DFT results

Q: What does r²SCAN give for a Ge dangling bond with three Ge back-bonds in the near-interface region of Ge(001) covered by Al2O3 (0.6 Å into the Ge from interface 2, the lower (001) face of Ge against Al2O3, total charge 0, reaction: among the atoms of Ge• + HCl, a step that breaks O-Al, Al-Cl, O-H and Al-Cl and forms Ge-Cl, Ge-H and Al-O) (remark: one path at one site in one model; a more direct path may be much lower; more than one step, with one saddle converged; not checked against measurements)?
A: The energy of the transition state relative to the neutral dangling bond alone and HCl in the gas is 1.47 eV.